When Sn_Ga-F complex near the a-HfO2/a-InGaZnO4 interface (6.2 Å into the amorphous InGaZnO4 from interface 1) is calculated with r2SCAN meta-GGA (remark: one site in one model; not checked against measurements), the Eb (positive if bound) vs. interstitial F 5.0 Å into amorphous InGaZnO4, EF at the valence band maximum of amorphous InGaZnO4 is 0.24 eV, the Eb(F) referenced to F interstitial 5.0 Å inside a-InGaZnO4, bound > 0, EF = midgap of a-InGaZnO4 is 0.24 eV and the Eb(F) referenced to F interstitial 5.0 Å inside a-InGaZnO4, bound > 0, EF = EC of a-InGaZnO4 is 0.24 eV.